{"formula": "HfO2", "sg": "No. 29", "case": "La–La defect pair (La_Hf–La_Hf), charge -1, spin 1/2, about C1 symmetry, nucleus: La with 8 O at 2.21 to 3.02 Å, part of the defect, 4.72 Å from the atom with the most spin", "xc": "DD-PBE0 on HSE06 geometries", "remark": "this charge is never the stable one; the defect's images may have set the spin's place; the electron may be partly the host's own", "net unpaired spin inside the atomic Voronoi polyhedron [electrons]": 0.009}
{"formula": "wurtzite AlN", "sg": "P63mc", "case": "Ge on Al's site next to Hf on Al's site, charge -1, spin 1/2, about Cs symmetry, nucleus: Hf with 4 N at 2.00 to 2.23 Å and 1 Ge at 2.59 Å, part of the defect and with the most spin", "xc": "DD-PBE0 on HSE06 geometries", "net unpaired spin inside the atomic Voronoi polyhedron [electrons]": 0.366}
{"formula": "Ge", "case": "substitutional Co, at the measured lattice, charge -2, spin 3/2, about Td symmetry, nucleus: Co with 4 Ge at 2.35 to 2.36 Å, part of the defect and with the most spin", "xc": "HSE06", "net unpaired spin inside the atomic Voronoi polyhedron [electrons]": 2.437, "s-orbital spin population in the atom's PAW sphere [electrons]": 0.017, "p-projected spin magnetization within the atom's PAW sphere [electrons]": 0.087, "Nd↑ − Nd↓ in the atom's PAW sphere [electrons]": 2.181}
{"formula": "4H-SiC", "case": "vanadium atom occupying a Si lattice site paired with H at an interstitial site, 4H polytype, charge -2, spin 1, on the quasi-cubic site of Si, about Cs symmetry, nucleus: Si with 4 C at 1.84 to 1.96 Å and 1 H at 1.86 Å, 2.97 Å from the atom with the most spin", "xc": "DD-PBE0 on HSE06 geometries", "net unpaired spin inside the atomic Voronoi polyhedron [electrons]": 0.009}
{"formula": "diamond (C)", "case": "Mg–H defect pair (Mg_C–H_i), charge 0, spin 1/2, about Cs symmetry, nucleus: C with 4 C at 1.47 to 1.56 Å, 1.47 Å from the atom with the most spin, mean of 2 alike", "xc": "r²SCAN on HSE06 geometries", "net unpaired spin inside the atomic Voronoi polyhedron [electrons]": 0.008}
{"formula": "alpha-Al2O3", "case": "Ca–F defect pair (Ca_Al–F_O), charge +2, spin 1, about C1 symmetry, nucleus: Ca with 1 F at 2.10 Å and 5 O at 2.14 to 2.28 Å, part of the defect, 4.06 Å from the atom with the most spin", "xc": "r²SCAN on HSE06 geometries", "net unpaired spin inside the atomic Voronoi polyhedron [electrons]": 0.026}
{"formula": "HfZrO4", "sg": "Pc", "case": "N on O's site next to N on O's site, polar orthorhombic phase, Hf and Zr in alternate (001) planes, charge +1, spin 1/2, on the O site with 1 Hf and 2 Zr at a mean 2.11 Å and the O site with 1 Hf and 2 Zr at a mean 2.11 Å, about C1 symmetry, nucleus: Hf with 6 O at 2.04 to 2.25 Å and 1 N at 2.34 Å, 3.18 Å from the atom with the most spin", "xc": "r²SCAN on HSE06 geometries", "net unpaired spin inside the atomic Voronoi polyhedron [electrons]": 0.036}
{"formula": "monoclinic ZrO2", "sg": "No. 14", "case": "Ge–Nb defect pair (Ge_Zr–Nb_Zr), charge 0, spin 1/2, about C1 symmetry, nucleus: Zr with 7 O at 2.05 to 2.28 Å, 3.65 Å from the atom with the most spin", "xc": "HSE06", "remark": "this charge is never the stable one", "net unpaired spin inside the atomic Voronoi polyhedron [electrons]": 0.011, "s-orbital spin population in the atom's PAW sphere [electrons]": 0.002, "p-projected spin magnetization within the atom's PAW sphere [electrons]": 0.001, "Nd↑ − Nd↓ in the atom's PAW sphere [electrons]": 0.009}
{"formula": "zircon-type HfSiO4", "case": "N–P defect pair (N_O–P_Si), charge +1, spin 1/2, about Cs symmetry, nucleus: P with 3 O at 1.54 Å and 1 N at 1.63 Å, part of the defect, 1.63 Å from the atom with the most spin", "xc": "r²SCAN on HSE06 geometries", "net unpaired spin inside the atomic Voronoi polyhedron [electrons]": 0.009}
{"formula": "ZrSiO4", "sg": "No. 141", "case": "La–vacancy defect pair (La_Zr–V_O), charge -2, spin 1/2, about Cs symmetry, nucleus: Zr with 7 O at 2.13 to 2.32 Å, with the most spin", "xc": "PBEsol on HSE06 geometries", "net unpaired spin inside the atomic Voronoi polyhedron [electrons]": 0.402}
{"formula": "low quartz (SiO2)", "case": "C–S defect pair (C_Si–S_O), charge -1, spin 1/2, about C1 symmetry, nucleus: Si with 4 O at 1.60 to 1.62 Å, 2.92 Å from the atom with the most spin", "xc": "DD-PBE0 on HSE06 geometries", "remark": "a lower, rearranged state exists", "net unpaired spin inside the atomic Voronoi polyhedron [electrons]": 0.015}
{"formula": "hexagonal La2O3", "sg": "No. 164", "case": "Co atom occupying a La lattice site, charge -1, spin 3/2, about C3v symmetry, nucleus: La with 7 O at 2.37 to 2.84 Å, 3.92 Å from the atom with the most spin, mean of 6 alike", "xc": "DD-PBE0 on HSE06 geometries", "net unpaired spin inside the atomic Voronoi polyhedron [electrons]": 0.003}
{"formula": "GaP", "case": "Ta atom occupying a Ga lattice site, charge 0, spin 1, about Td symmetry, nucleus: P with 3 Ga at 2.37 Å and 1 Ta at 2.42 Å, 2.42 Å from the atom with the most spin, mean of 4 alike", "xc": "HSE06", "net unpaired spin inside the atomic Voronoi polyhedron [electrons]": 0.043, "s-orbital spin population in the atom's PAW sphere [electrons]": -0.006, "p-projected spin magnetization within the atom's PAW sphere [electrons]": -0.031, "Nd↑ − Nd↓ in the atom's PAW sphere [electrons]": 0.019}
{"formula": "InGaZnO4", "sg": "No. 10", "case": "Rh atom occupying a Ga lattice site, Ga and Zn ordered in rows, charge -1, spin 1/2, about Cs symmetry, nucleus: Zn with 4 O at 1.95 to 1.99 Å, 3.14 Å from the atom with the most spin, mean of 2 alike", "xc": "PBEsol on HSE06 geometries", "net unpaired spin inside the atomic Voronoi polyhedron [electrons]": 0.018}
{"formula": "zinc blende Si0.5Ge0.5", "case": "Sn–vacancy defect pair (Sn_Ge–V_Si), an ordered alloy, charge +1, spin 1/2, about Cs symmetry, nucleus: Ge with 3 Si at 2.40 to 2.43 Å, with the most spin", "xc": "r²SCAN on HSE06 geometries", "remark": "sensitive to the k-mesh", "net unpaired spin inside the atomic Voronoi polyhedron [electrons]": 0.269}
{"formula": "Si", "case": "Ge–Te defect pair (Ge_Si–Te_Si), charge +1, spin 1/2, about C3v symmetry, nucleus: Si with 4 Si at 2.35 to 2.36 Å, 8.17 Å from the atom with the most spin, mean of 6 alike", "xc": "r²SCAN on HSE06 geometries", "remark": "probably depends on the cell's size; sensitive to the k-mesh", "net unpaired spin inside the atomic Voronoi polyhedron [electrons]": 0.005}